* In4HgSe3 (Pmn21), neutral Hg antisite on the In site (Hg_In) (site 1 of 3), 32-site supercell, all Δμ = 0 relative to the elemental phases: HSE06 (remark: doubtful: it includes the strain energy of another functional's geometry) ΔE_f 0.66 eV
* GaAl4Se7 (Pmn21), neutral Al antisite on the Se site (Al_Se) (site 1 of 4), 24-site supercell, all Δμ = 0 relative to the elemental phases: LDA (remark: doubtful: it includes the strain energy of another functional's geometry) ΔE_f 1.57 eV
* LaInAl (P31m), neutral interstitial Al (Al_i), 27-site supercell, all Δμ = 0 relative to the elemental phases: LDA (remark: doubtful: it includes the strain energy of another functional's geometry) ΔE_f -1.46 eV
* CuGaAl (P4/nmm), neutral Ga vacancy, 24-atom cell, from the pure elements: r2SCAN+SOC ΔE_f 1.63 eV